Compound; Case; Method; Remark; Result
a-InGaZnO₄ (cooling rate 270 K/ps); "O atom (bonded to 2 Ga and 1 Zn; to 1 In, 1 Ga and 1 Zn without the defect; 3.95 Å from the defect) at an O vacancy holding one H (charge -1; as H on metal; the missing O was bonded to 1 In, 1 Ga and 2 Zn; nearest metals Zn at 1.8 Å, In at 2.0 Å, Ga at 2.2 Å, Zn at 2.3 Å and In at 3.4 Å)"; HSE06 on r²SCAN geometries; "such values missed their lab check; a learned potential made the glass; it may ionize in a larger cell; metals trap two of the electrons, and in HSE06 such forms are almost never as stable as charge +1; includes a lasting rearrangement of the glass"; ¹⁷O quadrupole coupling C_Q (eQV_zz/h) 5.34 MHz
Si-I; substitutional Pd (Pd(Si)), net spin 0 μB at charge +2 and 1 μB at charge +1; HSE06; such values missed their lab check; FWHM at 0 K of the luminescence from electron capture by a centre of charge +2 0.11 eV